Simulation summary

Pb4SnSe2Te3 (Imm2), (100) surface, 8.9 Å film by r²SCAN+rVV10 → IP 4.79 eV
Hf₄S₅Se₅Zr (Cm), ultrathin sheet, 1L nanosheet by r²SCAN+D3(BJ) (remark: doubtful) → IP 6.10 eV
alpha-CsO₄Re (001), film thickness 14.7 Å by r2SCAN → IP 7.69 eV
CaPS₃, C at the P position (CP) in a sheet, 1 of 6 replaced by PBEsol (remark: doubtful: the cell's symmetry or starting geometry may have kept it from a lower structure) → IP 6.76 eV
HfSn3S5Se3 (Pm), sheet, 2 layers by rVV10 → IP 6.14 eV
CsKO (001) (C2/m), film thickness 13.5 Å by LDA → IP 2.07 eV
PtSSn (100) (Pca2₁), film thickness 6.1 Å by HSE12 → IP 6.07 eV
MgZn4S4Se (Imm2), (100) surface, 5.8 Å film by BEEF-vdW → IP 5.93 eV
AgCaF₃ (11-20) (R3c), film thickness 8.9 Å by HISS → IP 7.72 eV
CuLaS₂ (11-20) (P3m1), film thickness 8.1 Å by r2SCAN → IP 4.06 eV
GeSi₂ (110) (I4₁/amd), H-capped slab of thickness 12.4 Å by LDA → IP 4.83 eV
NiO₃Pt (11-20) (R-3), film thickness 7.7 Å by HISS (remark: not the ground state) → IP 7.46 eV
zircon-type HoO₄P (110), film thickness 4.9 Å by HSE06 → IP 8.54 eV
CdS₂Zn (010) (Pmc2₁), film thickness 13.8 Å by r2SCAN → IP 6.09 eV
Al₃InSb₄ (11-20) (R3m), film thickness 4.4 Å by HSE06 → IP 5.47 eV
AgZnGaS3 (Cm), (010) surface, 3.8 Å film by PBEsol → IP 5.80 eV